* germanium solute at the Σ9 (221)[1-10] coincidence-site-lattice symmetric tilt boundary in bcc molybdenum, solute swapped for a Mo atom 2.7 Å from the plane of the boundary, one per 0.89 nm² of boundary area: r²SCAN (remark: this method missed its lab check) solute segregation energy, referenced to a substitutional site in bulk Mo (negative values favour segregation) -0.36 eV